Compound  Symmetry  Case  Functional  E_surf [J/m2]
ZrTi2  P-6m2  (11-20) surface, 9.4 Å film  SevenNet-l3i5 (machine-learned potential)  1.1